Simulation summary

Ru2Ca2O7 (space group Fd-3m) by r2SCAN+rVV10 → density 4.98 g/cc, energy relative to the most stable decomposition products 8 meV atom⁻¹, E_coh per atom 5.45 eV/atom
CaSrBN2Cl (space group Pnma) by r²SCAN → density 3.07 g/cc, energy relative to the most stable decomposition products -6 meV atom⁻¹, E_coh per atom 5.23 eV/atom
Y2Lu2C3 (space group I2_13) by r2SCAN+rVV10 → density 8.14 g/cc, energy relative to the most stable decomposition products 33 meV atom⁻¹, E_coh per atom 6.32 eV/atom
Ir3CoTc6 (space group P2_1/m) by r²SCAN → density 14.74 g/cc, energy relative to the most stable decomposition products 29 meV atom⁻¹
Nb7Ge2C6 (space group R-3m) by r²SCAN → density 7.57 g/cc, energy relative to the most stable decomposition products 55 meV atom⁻¹, E_coh per atom 7.11 eV/atom, N(E_F) 0.35 per eV per atom
Ba2Ge3Si (space group Imm2) by r2SCAN+rVV10 → density 5.31 g/cc, energy relative to the most stable decomposition products 42 meV atom⁻¹, E_coh per atom 4.13 eV/atom, N(E_F) 0.34 per eV per atom
Ti10Au3N9 (space group P-3m1) by r²SCAN → density 8.26 g/cc, energy relative to the most stable decomposition products 14 meV atom⁻¹, E_coh per atom 6.20 eV/atom, N(E_F) 0.40 per eV per atom
Sn2TlMg2As5 (space group C2) by r²SCAN → density 5.08 g/cc, energy relative to the most stable decomposition products 41 meV atom⁻¹, E_coh per atom 2.94 eV/atom
Al2IrLi (space group Fm-3m) by r2SCAN+rVV10 → density 7.82 g/cc, energy relative to the most stable decomposition products -34 meV atom⁻¹, E_coh per atom 4.93 eV/atom, N(E_F) 0.37 per eV per atom
Ta4GaC3 (space group P63/mmc) by r²SCAN → density 13.58 g/cc, energy relative to the most stable decomposition products -8 meV atom⁻¹, E_coh per atom 7.85 eV/atom, N(E_F) 0.30 per eV per atom
Fe4Ni5S4 (space group I4/m) by r²SCAN → density 6.10 g/cc, energy relative to the most stable decomposition products 123 meV atom⁻¹, E_coh per atom 4.39 eV/atom, N(E_F) 0.43 per eV per atom
Li2Al2VO5 (space group P-1) by r2SCAN+U → density 3.90 g/cc, energy relative to the most stable decomposition products 42 meV atom⁻¹